According to r2SCAN, Si$_{i}$ in c-boron nitride (uncharged) has a shortest Si–B interatomic distance of 1.94 Å and a bond-stretching force constant k between Si and its nearest B neighbor of 11.4 eV/Å².